Calculated properties

r²SCAN+rVV10 predicts that the (001) face of Al11O15N (space group P1) (remark: may be polar) has an E_surf of 1.9 J m⁻².
DFT (r2SCAN) gives the (331) face of LiCs2SbCl6 (space group Fm-3m) an E_surf of 0.2 J m⁻².
r²SCAN+U predicts that the (100) face of TaZrFeO6 (space group P4_2nm) has an E_surf of 1.2 J m⁻².
r²SCAN+rVV10 predicts that the (111) face of rock-salt tin telluride (space group Fm-3m) has an E_surf of 0.4 J m⁻².
r²SCAN+rVV10 gives the (010) face of HgSbP (space group C2) (remark: perhaps lowered by a distortion) an E_surf of 0.6 J m⁻².
DFT (r2SCAN) gives the (100) face of Sc5Se2 (space group C2/c) an E_surf of 1.1 J m⁻².
r²SCAN+rVV10 predicts that the (001) surface of MgHgSn2P4 (space group I-4) (remark: may be polar) has an E_surf of 0.9 J m⁻².
r²SCAN+rVV10 predicts that the (210) face of SrRbCl3 (space group Pm-3m) (remark: perhaps lowered by a distortion) has an E_surf of 0.3 J m⁻².
r²SCAN+rVV10 gives the (112) face of Ag4NaF5 (space group I4/m) an E_surf of 0.7 J m⁻².
r²SCAN+rVV10 predicts that the (101) face of t-sodium thiophosphate has an E_surf of 0.4 J m⁻².
DFT (r2SCAN) gives the (111) face of Co8N (space group Fm-3m) an E_surf of 2.0 J m⁻².
DFT (r2SCAN) predicts that the (331) face of Li6O5PBr (space group F-43m) has an E_surf of 0.7 J m⁻².